First-principles data

compound  system  functional  remark  result
a-Ga-Zn-O (cation ratio Ga:Zn = 1:2)  hydroxyl's O at interstitial H (charge +1)  r2SCAN with half a core hole  such values missed their lab check; a learned potential made the glass; most sites include a lasting rearrangement of the glass  site-matched ΔE$_{c}$ of the O K edge relative to the pristine host, averaged over 3 sites bonded to 2 Zn 1.45 eV; site-matched ΔE$_{c}$ of the O K edge relative to the pristine host, averaged over 9 sites bonded to 3 Zn 1.30 eV
amorphous In-Ga-Zn oxide (In:Ga:Zn = 2:1:2)  O atom (of those within 4 Å) whose 1s level changes most at an O vacancy (charge 0)  LAK with a full core hole on r2SCAN geometries  such values missed their lab check; a learned potential made the glass; some sites may ionize in a larger cell; some sites include a lasting rearrangement of the glass  shift of the intensity-weighted mean energy of the oxygen K-edge absorption from the same atom's defect-free value, averaged across the 3 sites where the absorber is bound to 1 In and 2 Ga -0.07 eV
amorphous Ga$_{2}$O$_{3}$ (a-Ga$_{2}$O$_{3}$)  hydroxyl's O at interstitial H (charge +1)  LAK with a full core hole on r2SCAN geometries  such values missed their lab check; a learned potential made the glass; some sites include a lasting rearrangement of the glass  site-averaged oxygen K-edge X-ray absorption centroid shift (31 sites, each referenced to the same atom without the defect) 0.88 eV; lowest value over 31 sites of the oxygen K-edge X-ray absorption centroid shift, referenced to the same atom without the defect 0.26 eV; shift in the center of gravity of the O K-edge absorption spectrum relative to the same atom in the defect-free structure, highest value among 31 sites 1.32 eV; 1σ width of the distribution of O K-edge absorption centroid shifts over 31 sites 0.29 eV; site-matched ΔE$_{c}$ of the O K edge relative to the pristine host, averaged over 26 sites bonded to 2 Ga 0.93 eV; site-matched ΔE$_{c}$ of the O K edge relative to the pristine host, averaged over 5 sites bonded to 3 Ga 0.65 eV
InGaZnO$_{4}$ (amorphous, low density, 4.75 g/cm³)  hydroxyl's O at interstitial H (charge +1)  r2SCAN with a full core hole  such values missed their lab check; a learned potential made the glass; some sites aren't minima in HSE06; some sites include a lasting rearrangement of the glass  shift of the intensity-weighted mean energy of the oxygen K-edge absorption from the same atom's defect-free value, averaged across the 3 sites where the absorber is bound to 2 In and 1 Ga 1.09 eV; site-matched ΔE$_{c}$ of the O K edge relative to the pristine host, averaged over 3 sites bonded to 3 In 0.99 eV; shift of the intensity-weighted mean energy of the oxygen K-edge absorption from the same atom's defect-free value, averaged across the 3 sites where the absorber is bound to 1 In and 1 Ga 0.92 eV; O K-edge XAS centroid shift versus the same atom in the defect-free cell, averaged over 4 sites with 1 In, 1 Ga and 1 Zn neighbours 0.77 eV; shift of the intensity-weighted mean energy of the oxygen K-edge absorption from the same atom's defect-free value, averaged across the 7 sites where the absorber is bound to 1 In and 2 Zn 0.84 eV
In-Ga-Zn oxide (amorphous, 1:1:2 metal atomic ratio)  hydroxyl's O at interstitial H (charge +1)  r2SCAN with half a core hole  such values missed their lab check; a learned potential made the glass; some sites include a lasting rearrangement of the glass  site-averaged oxygen K-edge X-ray absorption centroid shift (34 sites, each referenced to the same atom without the defect) 1.37 eV; lowest value over 34 sites of the oxygen K-edge X-ray absorption centroid shift, referenced to the same atom without the defect 0.86 eV; shift in the center of gravity of the O K-edge absorption spectrum relative to the same atom in the defect-free structure, highest value among 34 sites 1.77 eV; 1σ width of the distribution of O K-edge absorption centroid shifts over 34 sites 0.22 eV; shift of the intensity-weighted mean energy of the oxygen K-edge absorption from the same atom's defect-free value, averaged across the 4 sites where the absorber is bound to 1 Ga and 1 Zn 1.30 eV; shift of the intensity-weighted mean energy of the oxygen K-edge absorption from the same atom's defect-free value, averaged across the 7 sites where the absorber is bound to 2 In and 1 Zn 1.33 eV